First-principles data

With r2SCAN+rVV10, we obtain for Ca:Hf₀.₇₅Zr₀.₂₅O₂ in the antipolar Pbca phase, 6.25 cation% Ca, with compensating V_O on 3.12% of O sites (σ = 0, single SQS configuration, Hf₂₃Zr₇Ca₂O₆₂) a mean Bader charge of Ca of 1.59 e, a mean Bader charge of Hf of 2.72 e, a mean Bader charge of Zr of 2.68 e and a mean Bader charge of O of -1.36 e.

Calculations on monoclinic (P21/c) Hf0.5Zr0.5O2 with Ca on 6.25% of the cation sites and compensating vacancies on 3.12% of the O sites (clamped to the polar phase's (001) plane at +2% biaxial strain, in its own lowest orientation, one quasi-random Hf15Zr15Ca2O62 cell) with r2SCAN+rVV10 yield a mean Bader charge of Ca of 1.57 e and a mean Bader charge of O of -1.35 e.